DFT results

MoWN₂ [#25], O atom occupying a N lattice site (O_N) (next to 2 Mo and 4 W), on 1 of 16 sublattice sites | PBE (remark: doubtful: it includes the strain energy of another functional's geometry) | energy of substitution: -0.11 eV
Al₁₆Ir₇Ti₆ [#225], Sn atom occupying an Al lattice site (Sn_Al) (9-fold site), on 1 of 16 sublattice sites | PBE | energy of substitution: 1.35 eV
ZrHfC₂ [#166], Mo atom occupying a Hf lattice site (Mo_Hf), on 1 of 7 sublattice sites | PBE | energy of substitution: 2.01 eV
ScSbSeTe₂ [#160], I atom occupying a Te lattice site (I_Te) (next to 3 Sc), on 1 of 14 sublattice sites | LDA (remark: doubtful: it includes the strain energy of another functional's geometry) | energy of substitution: -0.63 eV
SnSi₂Ge₃ [#156], Sb atom occupying a Ge lattice site (Sb_Ge) (next to 1 Ge and 3 Sn), on 1 of 12 sublattice sites | AM05 (remark: doubtful: it includes the strain energy of another functional's geometry) | energy of substitution: 0.70 eV
Al₃CuCoIr [#99], Ga atom occupying an Al lattice site (Ga_Al) (next to 4 Cu and 4 Ir), on 1 of 12 sublattice sites | PBEsol | energy of substitution: 0.75 eV
NaGe₃P₃ [#26], S atom occupying a P lattice site (S_P) (site 1 of 3), on 1 of 12 sublattice sites | PET-MAD-S 1.6 (machine-learned potential) | energy of substitution: -0.11 eV
In₂TeP [#166], Se atom occupying a P lattice site (Se_P), on 1 of 7 sublattice sites | LDA (remark: doubtful: it includes the strain energy of another functional's geometry) | energy of substitution: -0.78 eV
alpha-quartz GeO2 [P3121], N substituting for O, 1 in 18 | BLYP (remark: doubtful: it includes the strain energy of another functional's geometry) | energy of substitution: 4.61 eV
W₂SeTe₃ [#156], I atom occupying a Te lattice site (I_Te) (site 2 of 3), on 1 of 12 sublattice sites | MACE-MPA-0 (machine-learned potential) (remark: doubtful: it includes the strain energy of another functional's geometry) | energy of substitution: 0.79 eV
PtRhO₄ [#65], Bi atom occupying a Pt lattice site (Bi_Pt), on 1 of 4 sublattice sites | PBE | energy of substitution: -0.66 eV
Sn₂HfS₅Se [#156], Br atom occupying a Se lattice site (Br_Se), on 1 of 4 sublattice sites | LDA (remark: doubtful: it includes the strain energy of another functional's geometry) | energy of substitution: -1.01 eV
MgZnO2 [P-4m2], Al substituting for Mg, 1 in 8 | PBE (remark: doubtful) | energy of substitution: -0.23 eV
SnTiS₃Se [#156], Sb atom occupying a Sn lattice site (Sb_Sn), on 1 of 4 sublattice sites | PBE+D3(BJ) | energy of substitution: 0.98 eV
SnSi₅ [#42], Ge atom occupying a Si lattice site (Ge_Si) (site 6 of 7), on 1 of 30 sublattice sites | PBE | energy of substitution: 0.00 eV
scandium monoselenide (ScSe) [#139], Br atom occupying a Se lattice site (Br_Se), -1.6% biaxial strain in the (001) plane, 1/16 doping | r2SCAN (remark: doubtful: it includes the strain energy of another functional's geometry) | energy of substitution: 1.70 eV
InGaSe2, Cd substituting for In in a sheet, 1 in 9 | r2SCAN+rVV10 (remark: doubtful: it includes the strain energy of another functional's geometry) | energy of substitution: 1.28 eV
SnGeO₄ [#65], vanadium atom occupying a Ge lattice site, on 1 of 4 sublattice sites | PBEsol (remark: doubtful) | energy of substitution: -1.82 eV
Ga5AlAs6 [P3m1], In substituting for Ga (site 3 of 5), 1 in 15 | PBEsol | energy of substitution: 0.29 eV
Ge2Sb2Te5 [Cm], Pb substituting for Sb (site 1 of 2), 1 in 8 | PBE (remark: doubtful) | energy of substitution: -0.23 eV
Sn₂RbAsBr₂ [#187], S atom occupying a Br lattice site (S_Br), on 1 of 8 sublattice sites | PBE (remark: doubtful: it includes the strain energy of another functional's geometry) | energy of substitution: 0.95 eV
Ge₃C₅ [#215], Si atom occupying a Ge lattice site (Si_Ge), on 1 of 24 sublattice sites | PET-OMAD-S (machine-learned potential) | energy of substitution: -1.29 eV
Hf5GaSn3 [P63/mcm], Sc substituting for Hf (8-fold site), 1 in 20 | LDA (remark: doubtful: it includes the strain energy of another functional's geometry) | energy of substitution: -0.17 eV
Li₄Cl₃Br [#65], Se atom occupying a Br lattice site (Se_Br), on 1 of 4 sublattice sites | PET-OMat-S (machine-learned potential) | energy of substitution: 2.37 eV